Calculated properties

| Formula | Space group | experiment | Theory | Remark | Result |
|---|---|---|---|---|---|
| Pd2Si | R-3m | Pd2Si (P-62m): Debye temperature = 337 K (calorimetric, low-temperature specific heat) | r2SCAN meta-GGA | metallic, and in good metals electrons carry most of the heat | κe (Wiedemann–Franz, 300 K) 100 W/m-K; Pugh's ratio B/G 2.86; longitudinal elastic wave velocity (vl) 5.11 km s⁻¹; transverse acoustic velocity 2.50 km s⁻¹; mean acoustic wave velocity 2.81 km s⁻¹; ΘD 340 K; amorphous limit of the lattice thermal conductivity 0.93 W/m-K |
| KMnAmWO6 | P21 | - | r2SCAN+U | - | E_form -2.54 eV per atom |
| Sc2Ru3Ir | P63/mmc | - | r2SCAN meta-GGA | - | unscreened Drude plasma frequency ħω_p 4.00 eV; minimum unscreened plasma energy over polarizations 3.74 eV; ħω of the lowest plasmon 9.95 eV; plasmonic quality factor −ε1/ε2 at 633 nm 0.20; fraction of incident sunlight absorbed by an opaque specimen 35 %; luminous transmittance T_lum for a 10 nm thin film 12 % |
| Rb7CuAu4O2 | Immm | - | r2SCAN meta-GGA | - | shortest Cu–O bond length 1.80 Å; shortest Rb–O bond length 2.74 Å; shortest Rb–Au bond length 3.47 Å |
| SbP2 | C2/m | - | r2SCAN+rVV10 | - | abs. cross section per particle volume (small sphere in water, 400–700 nm) 12 μm²/μm³; abs. cross section per particle volume (small sphere in water, 700–1350 nm) 6.4 μm²/μm³ |
| CuCo3(PO4)4 | Pm | - | r2SCAN+U | - | shortest P–O bond length 1.50 Å; shortest Cu–O bond length 1.80 Å; shortest Co–O bond length 1.85 Å |
| C26H26S2 | P-1 | - | r2SCAN+SOC | - | spin-splitting energy ΔE (VB) 0.00 meV; valence-band spin-splitting constant 0.00 eV Å; spin-splitting energy ΔE (CB) 0.00 meV; conduction band spin splitting parameter αc 0.00 eV Å |
| Sc2IrAl3 | R-3m | - | r2SCAN meta-GGA | - | reflectivity at 450 nm 41 %; reflectivity at 550 nm 58 %; reflectivity at 633 nm 56 %; reflectivity at 650 nm 55 % |